Simulation summary

With r2SCAN, we obtain for the Ia-3 phase of In2O3 with hydrogen incorporated at 1.04% of its oxygen sites (4.8×10²⁰ dopants per cm³) (periodic array of neutral dopants, at the undoped r2SCAN lattice, site symmetry 1) (remark: not checked against measurements) a mean NN distance dNN of H of 2.293 Å, a length of the shortest bond to hydrogen of 2.050 Å, a maximum nearest-neighbor (NN) distance d_max of H of 2.496 Å, a H displacement from the substitutional site of 0.20 Å and an average nearest-neighbor distance of the replaced atom in the undoped crystal of 2.188 Å.